DFT results

monoclinic Cl2FSb [P21/c] / DFT (r2SCAN) / density 3.34 g/cm³ / energy above competing phases 15 meV/atom / cohesive energy 3.01 eV/atom
NiSiO3 [C2/c] / r²SCAN+U / density 4.17 g/cm³ / energy above competing phases 22 meV/atom
Sc2ZrTe4 [C2/m] / DFT (r2SCAN) / density 5.71 g/cm³ / energy above competing phases 27 meV/atom / cohesive energy 4.55 eV/atom / states at Fermi level 0.22 per eV per atom
tetragonal Ta3Te2 [I4/mmm] / rev-vdW-DF2 / density 11.86 g/cm³ / energy above competing phases 4 meV/atom / states at Fermi level 0.50 per eV per atom
cubic Fe4NiO8Zn [F-43m] / r²SCAN+U / density 5.23 g/cm³ / energy above competing phases 61 meV/atom [expt.: Zn0.5Ni0.5Fe2O4 (alloy, spinel, Fd-3m): density = 5.35 g/cm³ (ceramic, 298 K, X-ray density, X-ray diffraction)]
orthorhombic N2O3Zr3 [Cmcm] / r²SCAN+rVV10 / density 5.06 g/cm³ / energy above competing phases 101 meV/atom / cohesive energy 7.38 eV/atom
triclinic ordered CuIn0.5Al0.5SeS [P1] / r²SCAN+rVV10 / density 4.84 g/cm³ / energy above competing phases 41 meV/atom / cohesive energy 3.99 eV/atom
orthorhombic GaLa2Te [Cmcm] / r²SCAN+rVV10 / density 6.35 g/cm³ / energy above competing phases 36 meV/atom / cohesive energy 4.75 eV/atom / states at Fermi level 0.34 per eV per atom
orthorhombic IrMnY [Imma] / DFT (r2SCAN) / density 10.36 g/cm³ / energy above competing phases -14 meV/atom / cohesive energy 5.50 eV/atom / states at Fermi level 0.63 per eV per atom
rhombohedral AsSnTe3 [R3m] / r²SCAN+rVV10 / density 6.41 g/cm³ / energy above competing phases 26 meV/atom / cohesive energy 2.90 eV/atom / states at Fermi level 0.47 per eV per atom
ThTaN3 [Pnma] / DFT (r2SCAN) / density 11.54 g/cm³ / energy above competing phases -174 meV/atom / cohesive energy 7.36 eV/atom
Hf2PdSb3 [P-4m2] / DFT (r2SCAN) / density 10.38 g/cm³ / energy above competing phases 91 meV/atom / cohesive energy 4.61 eV/atom / states at Fermi level 0.45 per eV per atom
Ra3Si6O9N4 [P3] / DFT (r2SCAN) / density 5.39 g/cm³ / energy above competing phases -9 meV/atom / cohesive energy 6.10 eV/atom
tetragonal Nb4Sb2Si [I4/mcm] / r²SCAN+rVV10 / density 8.03 g/cm³ / energy above competing phases -23 meV/atom / cohesive energy 5.90 eV/atom / states at Fermi level 0.59 per eV per atom
monoclinic Cs2IrNa2O4 [C2/m] / DFT (r2SCAN) / density 5.74 g/cm³ / energy above competing phases 5 meV/atom / cohesive energy 3.84 eV/atom
monoclinic BiLa2O5 [P21/c] / DFT (r2SCAN) / density 7.31 g/cm³ / energy above competing phases 82 meV/atom / cohesive energy 5.77 eV/atom / states at Fermi level 0.06 per eV per atom
orthorhombic B4MnMo2W [Imm2] / DFT (r2SCAN) / density 9.90 g/cm³ / energy above competing phases 10 meV/atom / cohesive energy 6.37 eV/atom / states at Fermi level 0.31 per eV per atom
MnSiO3 [C2/c] / r²SCAN+U / density 3.75 g/cm³ / energy above competing phases 5 meV/atom [expt.: MnSiO3 (rhodonite, P-1): density = 3.71 g/cm³ (298 K)]
hexagonal B2Ni13Tb3 [P6/mmm] / r²SCAN+rVV10 / density 9.40 g/cm³ / energy above competing phases 3 meV/atom / states at Fermi level 0.51 per eV per atom
tetragonal Au3CaSc2 [P4/mmm] / DFT (r2SCAN) / density 9.65 g/cm³ / energy above competing phases 7 meV/atom / cohesive energy 4.25 eV/atom / states at Fermi level 0.60 per eV per atom
Ta5B6 [Cmmm] / DFT (r2SCAN) / density 13.76 g/cm³ / energy above competing phases -1 meV/atom / cohesive energy 7.84 eV/atom / states at Fermi level 0.23 per eV per atom
rhombohedral trinickel tellurate [R3] / r²SCAN+U / density 6.36 g/cm³ / energy above competing phases -39 meV/atom
tetragonal Ba2S4Ta [I4/mmm] / r²SCAN+rVV10 / density 5.39 g/cm³ / energy above competing phases 29 meV/atom / cohesive energy 5.53 eV/atom / states at Fermi level 0.28 per eV per atom
orthorhombic CoGa10La3 [Immm] / DFT (PBEsol) / density 7.01 g/cm³ / energy above competing phases 11 meV/atom / states at Fermi level 0.44 per eV per atom